Simulation summary

| compound | symmetry | case | theory | remark | result |
|---|---|---|---|---|---|
| monoclinic VSnS₂Se₂ | P2/m | 2D form, 2 monolayers | r2SCAN+D3(BJ) | doubtful: the cells may differ in a second way, such as a distortion that only some of them made, so their differences needn't come from the stated change | net moment 0.17 μB per atom |
| monoclinic ordered InP₀.₄As₀.₆ | Cm | V_In⁰ (site 5 of 5), 30-atom simulation cell, with respect to the elemental phases | revTPSS | doubtful: it includes the strain energy of another functional's geometry | defect formation energy 3.27 eV |
| triclinic CdAl₂S₃Se | P1 | S_Se⁰, 35-atom simulation cell, with respect to the elemental phases | MACE-MPA-0 (machine-learned potential) | - | defect formation energy -0.31 eV |
| hexagonal CaYS₂ (112̄0) surface | P6₃/mmc | 9.7-Å-thick slab | GGA-PBEsol | - | work function 2.51 eV |
| monoclinic K₂HOBr (100) surface | P2₁/m | 19.0-Å-thick slab | PBEsol+D3 | doubtful: it includes the strain energy of another functional's geometry | surface energy 0.30 J/m² |
| orthorhombic CdHg₄S₂Se₃ | Imm2 | - | r²SCAN | - | lattice constant a 4.303 Å; lattice constant b 4.304 Å; lattice constant c 30.21 Å |
| cubic ZrCu₂Zn (110) surface | Fm3̄m | 6.5-Å-thick slab | r²SCAN | - | surface energy 1.83 J/m² |
| hexagonal Ca₃WN₃ (0001) surface | P6₃/m | 7.5-Å-thick slab | PET-MAD-S 1.6 (machine-learned potential) | - | surface energy 0.80 J/m² |
| trigonal In₅GaSe₃S₃ | P3m1 | - | HSE06+D3 | - | lattice constant a 3.900 Å; lattice constant c 25.17 Å |
| tetragonal SrMg₂Rh₂ | I4/mmm | - | r²SCAN | - | energy of formation -0.31 eV per atom |
| monoclinic KCrC₄H₄O₁₀ | C2/m | V_O⁰ (site 3 of 3), 40-atom simulation cell | GGA-PBEsol | - | mean outward shift of the defect site's first shell of neighbours -0.060 Å; largest shift of a host atom 0.143 Å |
| monoclinic Ti₇Nb₃ (110) surface | C2/m | 13.0-Å-thick slab | GGA-PBEsol | - | mean distance to the nearest neighbour 2.655 Å; distance between the film's outermost nuclei 11.57 Å; shortest distance between two atoms 2.536 Å |